Simulation summary

4H-SiC [P63mc], Ti on Si's site next to interstitial H, in its lowest form at each charge / DFT-r2SCAN (remark: not checked against measurements) / P<sub>min</sub> (q = -1, E<sub>F</sub> at VBM), lowest principal value of the elastic dipole tensor P<sub>ij</sub> (P > 0 for expansion) 10.4 eV / intermediate principal value of the force dipole tensor (elastic dipole, positive for dilation of the crystal) in the -1 charge state, E<sub>F</sub> at the valence band top 10.6 eV / highest elastic dipole principal value for the defect with charge -1, Fermi level at the top of the valence band (expansion positive) 12.4 eV